| Crystal | Symmetry | System | Method | Remark | Result | experiment |
|---|---|---|---|---|---|---|
| reaction Al(C2H5)3* → Al(C2H5)2* + C2H5* on Al-terminated γ-TiAl(110) precovered with 3.7 N(CH3)2 per nm² | - | 1.37 nm² of surface per periodic cell | rev-vdW-DF2 | the barrier may be far too high, as the path may not begin at the reactant's lowest pose; the layer rearranges into a higher form than its reference, and a lower one may exist; getting through the layer probably has a higher barrier | TS Al···C distance (bond cleavage) 2.79 Å; abs(ν_imag) at the TS, rigid slab 100 cm-1; Q_ads^TS (Bader, net) -0.76 e; ZPE correction to the forward barrier 0.00 eV | - |
| bare Si0.5Ge0.5(100), with buckled dimers (p(2×2)) | - | etch step SF6(g) → 2 F (each on 1 Si) + SF4 (on 1 Ge), where the SF4 is held only through its F, with no bond from its S to the surface (SF6 breaking its S-F bond), 1.22 nm² cell | r2SCAN+rVV10 | one random arrangement of the alloy | dipole change Δμ per cell along the outward surface normal (TS minus starting surface) 0.22 e Å; Hirshfeld (stockholder) charge of the reacting germanium atom in the activated complex -0.09 e; Hirshfeld (stockholder) charge of the reacting silicon atom in the activated complex 0.10 e; Hirshfeld (stockholder) charge of the reacting sulfur atom in the activated complex 0.63 e; Hirshfeld (stockholder) charge of the reacting fluorine atom in the activated complex -0.10 e; change Δp in the outward component of the cell's electric dipole moment from the starting surface to the final state with products adsorbed 0.35 e Å | - |
| O-site-doped InGaZnO4 (R3m, H/(H + O) = 1 at.%, N_H = 4.9×10²⁰ cm⁻³) | - | Ga and Zn separated into different layers, periodic neutral dopants, 1Ga+3Zn neighbor site, undoped r2SCAN lattice parameters, w/o SOC | TASK on r2SCAN geometries | the same calculation in HSE06 missed its lab check | εF − εv 3.384 eV; increase in the optical absorption threshold energy 0.721 eV; m*_opt (electrons) 0.395 m_0; Drude plasma frequency 1.31 eV | - |
| bare cubic TaN(100), distorted | - | C atom (bonded to 3 H and N; one of 4 alike) of intact adsorbed Hf(NEtMe)4, coverage 0.65 per nm² | r2SCAN on r2SCAN+rVV10 geometries | the thin slab distorts; the surface is metastable, as it has a lower form | C Bader charge (ground state) 0.29 e; full span of initial-state C 1s XPS shifts within the set of like atoms (highest − lowest) 0.36 eV | - |
| reaction MoHCp(CO)3* → MoH(cyclo[CCHCHCHCH])(CO)3* + H* on Mo(110) precovered with 11.4 O per nm² | - | 1.75 nm² of surface per periodic cell | RPBE//rev-vdW-DF2 | a bond is so stretched that an adsorbate may be little more than its pieces; it may split as it lands; the layer has a lower arrangement that the search missed; the barrier may be far too high, as the path may not begin at the reactant's lowest pose | transition-state energy relative to the adsorbed reactant 2.57 eV | - |
| cubic gallium monophosphide | F-43m, no. 216 | Ga primary knock-on atom (PKA), E_PKA = 18.8 eV, single run, coordination 4 P, 144-atom box, 0 K, recoil angle ≈3° to [100] and 53° to a PKA-to-neighbor bond vector, impact parameter b = 1.8 Å for P 4.2 Å ahead | RPBE on r2SCAN geometries | not checked against measurements | highest potential energy of any trajectory frame, referenced to the ideal crystal 12.71 eV | - |
| cubic columbium | Im-3m, no. 229 | substitutional-interstitial Ti-O pair (Ti on the Nb site), supercell, N_sites = 108 | r2SCAN | not checked against measurements | binding energy (most stable structure identified, positive for attraction and negative for repulsion) 0.510 eV | - |
| a 4-atom Ni cluster on bare RuO2(110) | - | lowest form found, unreacted with the surface | PBEsol | the same calculation in r2SCAN+rVV10 missed its lab check; the program warned about an electronic state; the slab's magnetism may be an artefact | energy per atom above the bulk-metal reference 1.08 eV; mean adsorption energy per atom relative to free atoms (positive = exothermic) 4.38 eV | - |
| amorphous Ga-Zn oxide (Ga:Zn = 1:5) | - | Zn atom (with a share of the trapped electrons; neighbours O at 2.01 and 2.04 Å; H at 1.77 Å; nearest metal Ga at 2.41 Å; 1.25 Å from the defect) at an O vacancy with one H 2.3 Å away (charge -1; as H on metal; the missing O was bonded to 1 Ga and 3 Zn; the metals nearest to the vacant site are Zn at 1.3 Å, Ga at 1.5 Å, Zn at 2.0 Å, Zn at 2.4 Å and Zn at 3.5 Å) | HSE06 on r2SCAN geometries | such values missed their lab check; a learned potential made the glass; metals trap two of the electrons, and in HSE06 such forms are almost never as stable as charge +1 | ⁶⁷Zn C_Q -16.0 MHz; quadrupolar asymmetry parameter ηQ 0.42 | - |
| LaCu2Si2 | I4/mmm | - | RPBE | - | lattice parameter a 4.1924 Å; unit-cell parameter c 10.0475 Å | a = 4.152, c = 9.932 Å (ThCr2Si2 type, powder, 300 K, X-ray diffraction) |
| wolfram | Im-3m, no. 229 | ordered alloy with platinum at a site fraction x = 1/16 on the tungsten sublattice, W15Pt cell in Pm-3m, no net charge, uniaxial-stress tension in [100], other stress components zero | r2SCAN | - | lateral strain in the [010] direction at 15% elongation -5.0 %; lateral strain in the [010] direction at 16.2% elongation -5.5 %; lateral strain in the [010] direction at 17.5% elongation -6.1 % | - |
| Zr-for-Al substitution at the (211) twin boundary in θ-CuAl2 | - | Al substitutional site, 1.5 Å off the boundary plane, 1 solute/0.74 nm² | r2SCAN | not checked against measurements | solute segregation energy, referenced to a substitutional site in bulk CuAl2 (negative values favour segregation) -0.13 eV | - |
| N vacancy plus H close to the interface between Al2O3 and the (0001) face of Al0.25Ga0.75N | - | interface 1 (Al2O3 on Ga-polar Al0.25Ga0.75N(0001)), 1.5 Å into the Al0.25Ga0.75N | r2SCAN | one site in one model; the defect moves or rebonds away from this site; includes a wider rearrangement of the stack; an unsure charge correction; the passivant doesn't stay bonded at the defect; its depth differs with its charge; not checked against measurements | passivation reaction energy relative to H2 molecules, with the Fermi level at Al0.25Ga0.75N midgap (negative if exothermic) 1.08 eV | - |
| first transition state in the aqueous cleavage of the Si-N bond of Si(NHSiH3)2F-NHSiH3 (a cluster model of silicon nitride) by acetic acid | - | 3 further explicit waters, etchant at 1 mol/L, associative path; at this point: Si-O forms | ωB97M-V/SMD//B3LYP-D4 | - | Wiberg bond index of the Si–N bond to the leaving group 0.58; intrinsic atomic orbital (IAO) charge on the Si center 1.84 e; IAO-derived partial atomic charge on the N being displaced -0.99 e; WBI(Si–O, forming) 0.10 | - |
| hydroxylated m-HfO2(-111) with terminal and bridging OH coverages of 2.3 and 2.3 nm⁻² | - | Si atom (in C4H11O3Si; bonded to 3 O, and to 2 O of the surface) of the adsorbed product of the step O-Si(OEt)3* + H2O → O-Si(OH)(OEt)2* + EtOH (earlier: Si(OEt)4 binds at O-H and loses OEt as EtOH), surface coverage 0.76 nm⁻² | HSE06 ΔSCF on r2SCAN+rVV10 geometries | not checked against measurements; the product may have lower forms | core-level Si 2p3/2 binding-energy shift (relative to Si bonded to 4 O in gaseous Si(OEt)4) -0.25 eV | - |
| Ga2O3 in the amorphous phase | - | O atom (bonded to 3 Ga; 3.32 Å from the defect) at an O vacancy (charge 0; the missing O was bonded to 3 Ga; nearest metals Ga at 1.4 Å, Ga at 1.7 Å, Ga at 2.3 Å, Ga at 3.3 Å and Ga at 3.4 Å) | r2SCAN | not checked against measurements; a learned potential made the glass; includes a lasting rearrangement of the glass; with the core hole its sign may differ | initial-state oxygen 1s core-electron binding energy minus its mean value in the film without defects -0.03 eV; ΔEB(O 1s, initial state) with respect to the same site in the defect-free cell -0.42 eV | - |
| HCOOH* decomposition to CHOH* + O* over Rh(111) in the presence of coadsorbed ethylcyclopentadienyl (EtCp) at 1.9 nm⁻² | - | 1.57 nm² of surface per periodic cell | optB88-vdW//rev-vdW-DF2 | the same calculation in rev-vdW-DF2 missed its lab check on clean surfaces' barriers; the clean surface's cell may differ in width | change in transition-state energy from the clean surface, with both energies relative to the gas -0.10 eV | - |
| bare TiN(100) | - | Cl atom (in Cl3Si; bonded to Si) of the adsorbed product of the step SiCl3* → SiCl2* + Cl* (earlier: Si2Cl6 dissociates at its bond to SiCl3; SiCl3 = trichlorosilyl), coverage 0.86 per nm² | PBEsol ΔSCF on r2SCAN+rVV10 geometries | its lab check passed, but had no case like this; the program warned about the relaxation's electronic state; the product may have lower forms; a charge-transfer final state, so the main line may lie higher | Cl 2p3/2 core-level binding energy relative to EF (calibrated against one experimental peak) 199.64 eV | - |
| SrTiO3 glass | - | reaction Ti-O + H2 → Ti-H + H-O of one molecule with one Ti-O bond, at one 1.8 Å bond picked as typical, with the attacked Ti bonded to 4 O, and the leaving O to 1 Ti and 4 Sr at angles of 83°, 86°, 106° and 120° to the bond | r2SCAN+rVV10 | this method missed its lab check on reaction energies; a learned potential made the glass; other bonds change too; the search is unsure in glasses with a metal; reducing the cations instead may be far more favourable; the attacked bond doesn't fully break | G(products) − G(reactants) at 25 °C with each gas at 1 bar 1.90 eV; G(products) − G(reactants) at 400 °C with each gas at 1 bar 2.40 eV; G(products) − G(reactants) at 900 °C with each gas at 1 bar 3.07 eV | - |
| α-germanium | - | In–S complex (In(Ge)–S(Ge)), ground-state configuration in each charge state | r2SCAN | - | V_rel (q = +1, EF = VBM) 11.9 Å3; relaxation volume of the defect with charge +1, electron chemical potential at the CBM 19.3 Å3; slope of defect formation energy vs. (001) biaxial tensile strain, charge state +1, Fermi level at VBM -69 meV/%; strain derivative of the defect formation energy for uniaxial stress along [110] (tensile strain positive), charge state +1, EF at the VBM, minimum over defect orientations -39 meV/%; max ∂E_form/∂ε for [110] uniaxial stress, tension positive, maximum taken over orientations, charge state q = +1, εF = VBM -28 meV/% | - |
| α-aluminum(III) oxide | - | Pt interstitial defect (Pt(i)), M_tot = 0 μ_B at q = 0, M_tot = 1 μ_B at q = -1, metastable state at q = 0 | r2SCAN | one charge is never the lowest (negative U); one vibration describes it poorly; from an extrapolated curve; such barriers missed their lab check, and real ones can be far lower | classical electron capture barrier at charge 0 from the configuration coordinate diagram 0.06 eV; non-radiative electron-capture barrier by Marcus theory, starting from charge state 0 0.00 eV; Marcus activation energy for hole capture by the defect in charge state -1 1.76 eV | - |
| reactant complex of the gas-phase reaction MoO2(acac)2 + SiH3NHSiH3 → MoO2(N(SiH3)2)(acac) + Hacac | - | singlet; second reactant: a molecular model of an imide bridge; surface modeled: silicon nitride; Hacac: acetylacetone (enol), acac: acetylacetonate | ωB97X-D3(BJ) | - | H-O internuclear distance for the bond formed in going from reactants to products 2.04 Å; Mayer bond order of the new H–O bond made by the reaction 0.00 | - |
| otherwise H-covered 4H-SiC(11-20) | - | band of the bend of SiH bonded to three C (mixed with the motion of the slab's own bonds; skeletal bend at C bonded to four Si; the 3rd highest in wavenumber of 3 such; one mode per cell) at the reacting site after the step SiH4(g) → SiH3* + H* (at two bonded surface atoms (bare Si and bare C)), 1.1 nm² cell | r2SCAN+rVV10 | not checked against measurements; the product may have lower forms; less sure, as it couples to atoms that were held | IR intensity per cell from the dynamic dipole normal to the surface 1.1 km/mol | - |
| splitting of Si3H8* into SiH3SiH2* and SiH3* on the silicon-terminated (111) face of CoSi2 already carrying 5.4 adsorbed cobalt atoms per square nanometer | - | 1.12 nm² of surface per periodic cell | r2SCAN+rVV10//rev-vdW-DF2 | the same calculation in rev-vdW-DF2 missed its lab check on clean surfaces' barriers; may include the slab's own magnetism; the program warned about an electronic state; the path may rise further; only an estimate, as no saddle converged | reverse Ea relative to isolated adsorbed products 3.05 eV | - |